Relaxed structures from a DFT study of interstitial O near the interface of amorphous SiO2 on monolayer MoS2

They can include metastable forms and reference structures, such as a clean host or a free molecule. Learned potentials proposed many of the starting structures, and made any amorphous part.

A periodic cell (H16Mo32O173S64Si82, charge -1, net moment 1 μB), relaxed in HSE06+D3(BJ):
367
Lattice="12.6898 10.9897 0 -12.6898 10.9897 0 0 0 22.2049" pbc="T T T"
S -0.954 2.892 1.522
S 2.218 2.903 1.534
S -5.737 5.652 1.53
S -2.565 5.67 1.537
S 3.819 5.659 1.532
S -7.309 8.404 1.539
S -4.137 8.418 1.527
S -0.983 8.428 1.518
S 5.395 8.413 1.538
S 8.574 8.414 1.535
S -12.055 11.147 1.544
S 10.146 11.143 1.538
S -8.892 11.153 1.542
S -5.727 11.16 1.528
S -2.552 11.162 1.524
S 0.63 11.164 1.537
S 3.806 11.169 1.531
S 6.974 11.155 1.532
S -7.299 13.904 1.54
S -4.124 13.902 1.534
S -0.953 13.909 1.53
S 2.214 13.914 1.537
S 5.386 13.908 1.539
S 8.554 13.902 1.528
S -5.702 16.641 1.534
S -2.527 16.647 1.546
S 3.796 16.645 1.544
S 0.635 16.653 1.547
S -0.956 19.387 1.545
S 0.634 5.668 1.566
S 2.243 8.428 1.555
S 2.223 19.392 1.58
Mo 0.634 1.992 3.07
Mo -4.152 4.745 3.063
Mo -0.995 4.73 3.053
Mo 2.251 4.731 3.075
Mo 5.4 4.749 3.071
Mo -5.712 7.483 3.059
Mo -2.55 7.509 3.064
Mo 0.617 7.548 3.052
Mo 3.807 7.488 3.071
Mo 6.994 7.486 3.059
Mo -10.473 10.242 3.089
Mo -7.303 10.245 3.072
Mo -4.143 10.244 3.059
Mo -0.969 10.245 3.063
Mo 8.55 10.234 3.073
Mo 11.74 10.229 3.076
Mo 2.227 10.258 3.073
Mo 5.388 10.254 3.069
Mo -8.886 12.987 3.073
Mo -5.713 12.985 3.07
Mo -2.54 12.988 3.067
Mo 0.63 12.994 3.07
Mo 3.799 12.993 3.07
Mo 6.975 12.984 3.069
Mo 10.142 12.988 3.058
Mo -4.118 15.731 3.072
Mo -0.953 15.735 3.076
Mo 2.216 15.734 3.086
Mo 5.382 15.737 3.079
Mo -2.541 18.48 3.078
Mo 0.624 18.476 3.089
Mo 3.803 18.467 3.085
S 0.607 5.686 4.498
S -0.956 2.912 4.587
S 2.216 2.908 4.613
S -5.718 5.661 4.609
S -2.565 5.664 4.589
S 3.818 5.66 4.613
S -7.287 8.397 4.584
S -4.137 8.412 4.595
S -0.967 8.423 4.604
S 2.215 8.42 4.603
S 5.403 8.402 4.578
S 8.556 8.402 4.604
S -12.061 11.158 4.615
S -8.883 11.165 4.611
S -5.718 11.157 4.607
S -2.563 11.15 4.586
S 0.625 11.162 4.603
S 3.805 11.173 4.607
S 6.97 11.157 4.61
S 10.139 11.151 4.583
S -7.295 13.905 4.607
S -4.122 13.898 4.607
S -0.953 13.908 4.592
S 2.214 13.898 4.614
S 5.388 13.9 4.609
S 8.56 13.903 4.6
S -5.701 16.65 4.604
S -2.543 16.646 4.611
S 0.625 16.646 4.625
S 3.803 16.642 4.625
S -0.96 19.394 4.62
S 2.217 19.394 4.623
O 0.561 5.743 5.976
H 10.842 12.094 6.471
H -7.81 8.949 6.673
H 4.811 8.942 6.689
H -0.821 6.488 7.066
O -1.512 12.362 7.093
H -0.789 17.656 7.25
O -8.084 9.61 7.317
O 4.556 9.623 7.318
H -1.845 11.533 7.441
O 11.077 12.216 7.392
O 9.591 8.953 7.62
O -1.727 3.913 7.695
O -1.561 6.581 7.692
H -2.453 8.253 7.663
O -2.997 9.056 7.714
O -1.698 14.94 7.697
H -2.517 19.169 7.659
O -1.576 17.607 7.795
O 0.634 2.669 7.908
O 0.659 13.718 7.923
O -5.491 9.828 7.976
O 7.15 9.792 7.966
Si -0.97 13.541 8.04
Si -0.997 2.529 8.081
Si -7.028 10.09 8.427
Si 5.626 10.075 8.428
Si -1.813 5.257 8.597
Si -4.269 9.047 8.703
Si 8.395 9.034 8.682
O -7.352 11.64 8.737
Si -1.818 16.243 8.653
O 5.319 11.628 8.751
O -9.572 13.092 8.856
O 3.122 13.112 8.873
O -4.7 7.553 9.134
Si 1.561 2.299 9.193
O -3.304 5.351 9.214
O 7.976 7.56 9.21
Si 1.568 13.301 9.208
O -3.312 16.333 9.245
O -6.019 5.359 9.492
Si -8.117 12.808 9.521
Si 4.579 12.811 9.532
O -7.187 14.114 9.462
O 5.523 14.105 9.462
O -6.018 16.342 9.524
O -1.276 13.192 9.61
O -1.233 2.26 9.682
O -0.67 5.131 9.735
O 0.942 11.878 9.747
O 0.958 0.89 9.785
Si -4.616 6.098 9.79
O 5.465 9.234 9.794
O -7.189 9.253 9.797
O -0.67 16.095 9.779
Si -4.625 17.087 9.836
O 8.779 9.863 10.01
O -3.936 9.827 10.076
O 1.344 3.453 10.329
O 4.105 5.155 10.283
Si -7.126 15.477 10.312
Si 5.578 15.479 10.295
O 4.107 16.127 10.268
O 1.677 6.035 10.437
O -1.481 10.718 10.405
Si -0.527 12.02 10.441
O 1.327 14.419 10.374
O 1.684 17.006 10.441
Si -0.511 1.051 10.476
O 11.225 10.741 10.456
Si 0.602 4.851 10.671
Si 0.61 15.831 10.715
O 3.689 18.624 10.741
O 3.666 7.644 10.796
Si -8.138 8.932 11.037
Si -2.985 10.675 11.023
Si 9.698 10.697 10.996
Si 3.146 6.169 11.072
Si 4.534 8.943 11.052
O -3.561 12.197 11.13
O 9.114 12.216 11.11
O -8.277 12.527 11.108
O 4.406 12.546 11.12
Si 3.164 17.157 11.056
O -9.192 10.127 11.294
O 3.486 10.148 11.294
O -4.537 6.045 11.409
O -4.533 17.011 11.453
O -6.81 15.314 11.9
O 5.896 15.333 11.885
O -0.204 1.441 12.022
O -2.1 5.963 11.986
O -0.234 12.412 11.984
O -2.092 16.935 12.023
Si -8.915 11.475 12.142
Si 3.755 11.493 12.146
O -3.503 3.643 12.191
O -3.488 14.612 12.208
O 0.202 4.961 12.259
O -7.176 8.751 12.332
O 5.51 8.787 12.34
O 0.218 15.958 12.299
Si -3.505 5.265 12.361
O -5.665 13.113 12.44
Si -4.046 13.102 12.382
O 7.023 13.126 12.44
Si 8.643 13.117 12.366
Si -3.495 16.231 12.398
O -2.964 10.047 12.521
O 0.784 10.036 12.521
O 9.663 10.048 12.489
O 0.79 21.03 12.539
O 3.107 5.892 12.678
O -0.134 7.579 12.746
O -10.288 12.095 12.703
O 2.37 12.112 12.687
O 3.137 16.903 12.665
O -0.134 18.574 12.77
Si -0.771 6.102 12.883
Si -11.816 11.624 12.905
Si 0.848 11.62 12.884
Si -0.765 17.097 12.922
Si -6.593 14.263 13.096
Si 6.104 14.284 13.086
O -7.883 11.053 13.32
O 4.772 11.075 13.337
Si 0.722 8.73 13.466
Si -6.877 9.8 13.532
Si 5.79 9.831 13.547
O -5.36 10.311 13.544
Si 0.728 19.728 13.484
O 7.3 10.356 13.578
O 2.225 8.162 13.716
O -3.575 12.282 13.716
O 9.121 12.294 13.698
O 4.714 13.766 13.743
O 2.233 19.157 13.718
Si -3.803 10.665 13.774
Si 8.869 10.68 13.76
O -7.98 13.742 13.754
O -3.774 5.58 13.911
O -3.757 16.529 13.952
Si 2.802 17.674 14.044
Si 2.79 6.679 14.051
O 0.469 0.845 14.444
O -1.237 5.959 14.432
O 0.419 11.834 14.415
O -5.769 14.875 14.358
O 6.919 14.902 14.352
O -1.23 16.959 14.47
O 4.172 6.787 14.899
O -7.145 9.057 14.926
O 5.514 9.08 14.937
O 0.087 9.244 14.879
O 1.641 16.939 14.926
O 4.17 17.774 14.912
O 0.102 20.238 14.902
O 1.642 5.96 14.962
Si -2.733 6.017 15.06
O 9.404 10.048 15.13
Si -2.729 17.005 15.095
O -3.282 10.048 15.152
O 2.875 3.806 15.283
Si -8.564 13.812 15.269
Si 4.134 13.822 15.258
O 2.866 14.782 15.27
O -3.301 7.45 15.531
O -3.316 18.44 15.536
Si -12.36 10.703 15.587
Si 0.321 10.698 15.561
Si -7.843 7.925 15.831
Si 4.837 7.924 15.825
O -9.044 12.368 15.793
O 3.68 12.371 15.784
Si -5.863 14.641 15.959
Si 6.828 14.664 15.95
Si 1.847 15.764 16.024
Si 1.859 4.778 16.052
Si 9.272 8.892 16.244
O -2.711 4.977 16.292
Si -3.418 8.881 16.255
O -7.43 14.4 16.268
O 5.259 14.423 16.264
O -2.694 15.987 16.344
O -10.986 10.677 16.422
O 1.722 10.68 16.352
O -5.04 13.311 16.414
O 7.658 13.338 16.402
O 0.568 3.9 16.524
O -0.838 11.159 16.536
O 11.831 11.176 16.525
O 0.559 14.883 16.502
O -8.99 8.643 16.713
O 3.683 8.616 16.723
O -5.251 4.903 16.815
O -5.244 15.87 16.817
O -6.725 7.358 16.87
O 5.971 7.365 16.854
Si 2.734 11.779 16.949
O -4.824 9.113 17.047
O 7.869 9.129 17.046
Si -9.962 11.787 16.984
O -2.169 19.917 17.244
O -2.172 8.922 17.259
O 2.491 5.4 17.414
O 2.479 16.394 17.38
Si -3.768 4.89 17.513
Si -3.775 15.859 17.542
O -3.014 12.074 17.559
O 9.66 12.082 17.567
O 1.914 1.976 17.718
O 1.921 12.96 17.681
Si -4.264 13.043 17.821
Si 8.426 13.074 17.816
Si 0.663 2.995 17.892
Si -5.983 8.368 17.924
Si 6.704 8.376 17.908
Si -1.471 11.784 17.872
Si 11.208 11.792 17.869
Si 0.669 13.979 17.869
O -9.019 11.004 18.029
O 3.65 10.992 18.014
Si -8.808 9.402 18.133
Si 3.872 9.393 18.13
O -0.675 2.162 18.231
O -0.662 13.145 18.225
O -3.656 3.502 18.326
O -3.659 14.463 18.337
O -3.434 6.117 18.475
O -7.22 9.258 18.529
O 5.466 9.264 18.516
O -3.477 17.068 18.538
O 0.002 8.485 18.667
Si -1.513 9.061 18.722
H -5.966 11.871 18.728
O -0.002 19.478 18.671
Si -1.517 20.054 18.712
H 6.846 11.78 18.77
O 7.414 12.53 18.948
Si 2.129 5.218 18.993
O -1.402 10.659 19.045
O 11.279 10.662 19.037
O -5.25 12.463 18.955
Si 2.136 16.213 18.969
O 1.021 4.019 19.093
O -9.949 8.802 19.102
O 2.745 8.793 19.116
O 1.054 14.993 19.069
O -5.218 7.783 19.213
O 7.457 7.79 19.206
O 1.483 6.557 19.603
Si -3.766 7.19 19.639
Si 1.311 8.162 19.582
H 4.044 15.193 19.569
O 1.494 17.548 19.573
Si 1.315 19.15 19.575
O -2.533 8.264 19.709
Si -3.778 18.196 19.653
O -2.548 19.262 19.69
O 3.505 4.845 19.75
O 3.478 15.923 19.816
H 3.525 4.859 20.707
O 0.912 8.763 21.016
O 0.926 19.736 21.018
O -3.993 6.501 21.064
O -3.878 17.598 21.137
H -4.68 17.159 21.425
H -3.253 6.236 21.618
H 1.536 8.706 21.748
H 1.546 19.649 21.75

A periodic cell (H16Mo32O173S64Si82, charge -2), relaxed in HSE06+D3(BJ):
367
Lattice="12.6898 10.9897 0 -12.6898 10.9897 0 0 0 22.2049" pbc="T T T"
S 0.619 5.738 1.391
S -1.045 2.993 1.534
S 2.129 2.97 1.511
S -5.817 5.69 1.487
S 3.729 5.678 1.511
S -7.383 8.438 1.51
S -4.193 8.423 1.5
S -1.038 8.42 1.501
S 2.173 8.441 1.534
S 5.331 8.432 1.493
S 8.507 8.437 1.501
S -12.139 11.208 1.514
S -8.978 11.2 1.511
S -5.796 11.18 1.5
S -2.617 11.169 1.497
S 0.558 11.184 1.497
S 3.734 11.194 1.491
S 6.904 11.173 1.494
S 10.076 11.168 1.49
S -7.372 13.929 1.502
S -4.195 13.922 1.502
S -1.028 13.931 1.502
S 2.138 13.944 1.504
S 5.304 13.946 1.5
S 8.461 13.918 1.488
S -5.769 16.667 1.497
S -2.595 16.67 1.519
S 0.557 16.685 1.518
S 3.714 16.685 1.512
S -1.029 19.424 1.518
S -2.575 5.64 1.555
S 2.144 19.436 1.554
Mo 0.549 2.047 3.045
Mo -4.276 4.737 3.031
Mo 5.338 4.765 3.037
Mo -5.782 7.51 3.031
Mo -2.615 7.512 3.042
Mo 0.569 7.487 3.031
Mo 3.755 7.515 3.036
Mo 6.923 7.513 3.026
Mo -7.385 10.281 3.04
Mo -4.21 10.254 3.032
Mo -1.023 10.263 3.033
Mo 2.153 10.291 3.037
Mo 5.318 10.269 3.028
Mo 8.49 10.255 3.037
Mo 11.66 10.272 3.045
Mo -8.958 13.034 3.042
Mo -5.784 13.011 3.038
Mo -2.614 13.003 3.036
Mo 0.558 13.013 3.036
Mo 3.726 13.022 3.031
Mo 6.886 13.007 3.029
Mo 10.011 12.989 3.027
Mo -4.188 15.752 3.041
Mo -1.025 15.76 3.049
Mo 5.302 15.778 3.044
Mo -2.613 18.505 3.048
Mo 2.093 4.824 3.052
Mo -0.837 4.881 3.069
Mo -10.555 10.291 3.059
Mo 2.138 15.767 3.055
Mo 0.549 18.511 3.061
Mo 3.724 18.506 3.055
S -1.065 2.973 4.549
S -2.617 5.643 4.547
S 5.339 8.427 4.548
S 2.138 2.958 4.59
S -5.801 5.692 4.588
S 3.743 5.687 4.574
S 0.585 5.761 4.641
S -7.362 8.432 4.552
S -4.198 8.421 4.572
S -1.027 8.433 4.575
S 2.16 8.445 4.564
S 8.486 8.428 4.574
S -12.144 11.214 4.588
S -8.966 11.213 4.579
S -5.789 11.18 4.574
S -2.625 11.16 4.556
S 0.558 11.181 4.573
S 3.736 11.199 4.566
S 6.896 11.178 4.568
S 10.063 11.175 4.566
S -7.368 13.932 4.577
S -4.194 13.918 4.578
S -1.025 13.926 4.561
S 2.143 13.924 4.577
S 5.307 13.931 4.571
S 8.461 13.916 4.567
S -5.772 16.675 4.573
S -2.615 16.67 4.584
S 0.55 16.677 4.598
S 3.724 16.679 4.593
S -1.035 19.432 4.589
S 2.139 19.439 4.593
O 0.59 5.913 6.127
H 10.944 12.153 6.421
H -7.794 9.071 6.59
H 4.803 9.068 6.599
H -0.773 6.509 7.094
O -1.544 12.369 7.094
H -0.885 17.572 7.097
O -8.06 9.684 7.285
O 4.572 9.721 7.268
H -1.753 11.484 7.396
O 11.102 12.24 7.363
O 9.611 8.963 7.633
O -1.702 3.931 7.702
O -1.528 6.605 7.718
H -2.434 8.252 7.659
O -2.969 9.062 7.732
O -1.68 14.928 7.703
H -2.501 19.177 7.656
O -1.563 17.591 7.778
O 0.661 2.684 7.917
O 0.671 13.687 7.926
O -5.47 9.84 7.988
O 7.16 9.792 7.978
Si -0.962 13.523 8.04
Si -0.973 2.544 8.068
Si -7.01 10.102 8.42
Si 5.63 10.079 8.415
Si -1.789 5.275 8.6
Si -1.801 16.236 8.648
Si 8.409 9.038 8.687
Si -4.248 9.052 8.706
O -7.314 11.644 8.796
O 5.355 11.617 8.829
O -9.551 13.087 8.879
O 3.14 13.095 8.892
O -4.686 7.56 9.139
Si 1.579 2.3 9.199
O -3.282 5.359 9.225
O 8.001 7.563 9.22
Si 1.582 13.284 9.213
O -3.289 16.331 9.26
O -5.997 5.361 9.503
Si -8.097 12.818 9.548
O -7.181 14.132 9.481
O 5.531 14.117 9.473
O -5.995 16.346 9.537
Si 4.597 12.817 9.562
O -1.257 13.18 9.617
O -1.219 2.255 9.67
O 5.414 9.162 9.726
O 0.974 0.887 9.783
O -0.661 5.125 9.756
Si -4.595 6.105 9.792
O -7.21 9.214 9.755
O 0.96 11.864 9.763
O -0.658 16.094 9.783
Si -4.602 17.091 9.842
O 8.781 9.869 10.02
O -3.925 9.826 10.089
O 1.358 3.445 10.348
O 4.133 5.196 10.305
Si -7.11 15.495 10.327
Si 5.597 15.49 10.307
O 4.132 16.151 10.285
O -1.465 10.71 10.422
O 11.235 10.739 10.447
O 1.338 14.411 10.372
Si -0.499 1.049 10.463
O 1.687 6.025 10.458
Si -0.51 12.011 10.451
O 1.698 16.996 10.452
Si 0.611 4.841 10.684
Si 0.621 15.822 10.715
O 3.669 18.641 10.789
O 3.627 7.669 10.882
Si -8.131 8.942 11.025
Si 4.537 8.953 11.036
Si -2.972 10.673 11.032
Si 9.712 10.703 10.994
Si 3.146 6.173 11.106
O -3.544 12.197 11.14
O 9.131 12.224 11.115
O -8.259 12.558 11.141
Si 3.171 17.16 11.077
O 4.418 12.592 11.158
O -9.165 10.154 11.282
O 3.523 10.187 11.276
O -4.521 6.057 11.414
O -4.514 17.017 11.461
O -6.794 15.324 11.917
O 5.912 15.337 11.899
O -0.196 1.428 12.015
O -2.085 5.976 11.996
O -0.216 12.404 11.995
O -2.074 16.94 12.029
O -3.485 3.653 12.195
Si -8.9 11.488 12.154
Si 3.777 11.513 12.162
O -3.469 14.614 12.213
O 0.21 4.951 12.275
O -7.146 8.776 12.307
O 5.559 8.827 12.292
O 0.23 15.947 12.301
Si -3.49 5.276 12.364
O -5.649 13.12 12.449
Si -4.029 13.105 12.389
Si 8.664 13.127 12.37
Si -3.476 16.234 12.401
O -2.952 10.049 12.533
O 0.815 10.029 12.537
O 9.687 10.057 12.491
O 7.044 13.132 12.452
O 0.812 21.022 12.544
O 3.101 5.867 12.708
O -10.28 12.096 12.713
O 2.387 12.112 12.711
O 3.14 16.89 12.683
O -0.108 7.574 12.759
O -0.107 18.567 12.777
Si -0.756 6.101 12.894
Si -11.807 11.619 12.903
Si 0.866 11.615 12.897
Si -0.745 17.092 12.925
Si -6.577 14.267 13.108
Si 6.121 14.287 13.099
O -7.878 11.052 13.337
O 4.787 11.074 13.35
Si 0.745 8.725 13.483
Si -6.861 9.804 13.527
Si 5.82 9.837 13.529
Si 0.75 19.723 13.493
O -5.348 10.329 13.551
O 7.324 10.377 13.578
O 2.244 8.153 13.742
O -3.557 12.288 13.725
O 9.15 12.305 13.701
O 2.253 19.152 13.736
Si -3.79 10.671 13.784
Si 8.895 10.691 13.761
O -7.962 13.747 13.772
O 4.733 13.768 13.761
O -3.761 5.586 13.916
O -3.738 16.529 13.956
Si 2.802 6.666 14.078
Si 2.817 17.667 14.062
O 0.47 0.841 14.44
O -1.224 5.963 14.442
O 0.429 11.829 14.425
O -5.749 14.876 14.37
O 6.936 14.903 14.366
O -1.21 16.957 14.473
O 4.194 6.771 14.909
O -7.119 9.036 14.909
O 5.555 9.049 14.899
O 0.102 9.241 14.892
O 4.19 17.762 14.921
O 0.118 20.236 14.907
O 1.659 5.962 15.006
O 1.658 16.938 14.953
Si -2.722 6.021 15.067
O 9.427 10.053 15.129
Si -2.709 17.007 15.098
O -3.273 10.051 15.161
O 2.897 3.812 15.31
Si -8.543 13.817 15.288
Si 4.154 13.821 15.276
O 2.89 14.787 15.294
O -3.291 7.453 15.54
O -3.296 18.444 15.534
Si -12.345 10.703 15.589
Si 0.332 10.695 15.573
Si -7.817 7.918 15.83
Si 4.867 7.921 15.813
O -9.022 12.372 15.81
O 3.691 12.371 15.797
Si -5.84 14.641 15.97
Si 6.85 14.659 15.965
Si 1.882 4.777 16.091
Si 1.867 15.763 16.051
Si 9.288 8.897 16.242
O -2.699 4.977 16.295
Si -3.408 8.884 16.265
O -7.406 14.401 16.285
O 5.282 14.412 16.281
O -2.673 15.989 16.346
O -10.966 10.681 16.416
O 1.732 10.682 16.365
O -5.016 13.312 16.424
O 7.684 13.333 16.41
O -0.829 11.158 16.546
O 11.853 11.176 16.534
O 0.577 14.88 16.521
O 0.59 3.897 16.554
O -8.962 8.647 16.706
O 3.719 8.639 16.695
O -5.233 4.897 16.832
O -5.221 15.871 16.826
O -6.702 7.354 16.874
O 5.993 7.364 16.85
O 7.881 9.135 17.036
Si -9.944 11.784 16.996
Si 2.747 11.778 16.963
O -4.816 9.118 17.052
O -2.159 19.922 17.247
O -2.166 8.926 17.269
O 2.494 16.388 17.411
Si -3.746 4.887 17.525
O 2.518 5.387 17.456
Si -3.75 15.862 17.547
O -3.001 12.068 17.577
O 9.68 12.072 17.579
O 1.932 1.967 17.737
O 1.937 12.958 17.699
Si -4.243 13.047 17.835
Si 8.45 13.069 17.826
Si 0.683 2.988 17.921
Si -5.963 8.359 17.936
Si 6.723 8.378 17.905
Si -1.457 11.776 17.887
Si 11.229 11.785 17.883
Si 0.683 13.974 17.888
O -9.003 10.994 18.036
O 3.663 10.988 18.024
Si -8.79 9.392 18.136
Si 3.891 9.388 18.122
O -0.657 2.155 18.247
O -0.649 13.139 18.236
O -3.628 3.496 18.331
O -3.63 14.466 18.341
O -3.409 6.112 18.484
O -7.204 9.244 18.54
O 5.484 9.262 18.512
O -3.452 17.074 18.536
O 0.02 8.482 18.643
O 0.014 19.463 18.642
Si -1.496 9.053 18.73
Si -1.496 20.045 18.712
H 6.884 11.766 18.798
H -5.931 11.863 18.764
Si 2.139 5.215 19.037
O 11.305 10.651 19.044
O -5.235 12.487 18.972
O 7.434 12.532 18.957
Si 2.143 16.207 19.001
O 1.04 4.007 19.124
O -9.936 8.784 19.09
O 2.762 8.764 19.086
O -1.384 10.651 19.056
O 1.062 14.985 19.09
O -5.189 7.775 19.216
O 7.48 7.796 19.199
O 1.476 6.557 19.618
Si 1.321 8.162 19.576
O 1.498 17.546 19.59
Si 1.322 19.149 19.569
Si -3.74 7.177 19.66
O -2.51 8.255 19.718
H 3.978 15.118 19.719
Si -3.761 18.195 19.657
O -2.525 19.254 19.691
O 3.506 4.858 19.814
O 3.475 15.919 19.859
H 3.517 4.902 20.772
O 0.922 8.809 20.983
O 0.911 19.767 20.987
O -3.976 6.482 21.072
O -3.873 17.585 21.13
H -4.698 17.224 21.46
H -3.273 6.249 21.691
H 1.489 8.696 21.758
H 1.496 19.68 21.751
